According to PBEsol, tetragonal IO₂SbSn [#107] has a formation energy from the elements of -1.2 eV/atom.
At the HSE06 level, monoclinic Ge₆Si₃Sn₇ [#6] shows a formation energy from the elements of 0.1 eV/atom.
According to PBEsol, monoclinic Na₂S₃SeSnZn [#8] has a formation energy from the elements of -0.8 eV/atom.
At the LDA level, tetragonal GeIn₂S [#122] (remark: doubtful: it includes the strain energy of another functional's geometry) shows a formation energy from the elements of -0.2 eV/atom.
At the SCAN level, orthorhombic TaZrTi₂N₄ (tantalum zirconium titanium nitride) [#25] (remark: doubtful: it includes the strain energy of another functional's geometry) shows a formation energy from the elements of -1.7 eV/atom.
At the PBEsol level, cubic intermetallic ZrRuNiAl [#216] shows a formation energy from the elements of -0.6 eV/atom.
According to r²SCAN, orthorhombic intermetallic Nb₂Ga₅Pd [#21] has a formation energy from the elements of -0.4 eV/atom.
At the HSE06 level, hexagonal intermetallic MgRh₅ [#189] shows a formation energy from the elements of -0.1 eV/atom.
At the r²SCAN level, tetragonal intermetallic Ta₃Nb₄ [#139] shows a formation energy from the elements of 0.0 eV/atom.
At the PBEsol level, orthorhombic CdHgZnTe₃ (cadmium mercury zinc telluride) [#44] shows a formation energy from the elements of -0.3 eV/atom.
At the r²SCAN-L level, orthorhombic Ge₅Si₂Sn [#25] (remark: doubtful: it includes the strain energy of another functional's geometry) shows a formation energy from the elements of 0.0 eV/atom.
At the optB86b-vdW level, monoclinic Li₂ZnThTe₄ (lithium zinc thorium telluride) [#10] (remark: doubtful: it includes the strain energy of another functional's geometry) shows a formation energy from the elements of -0.8 eV/atom.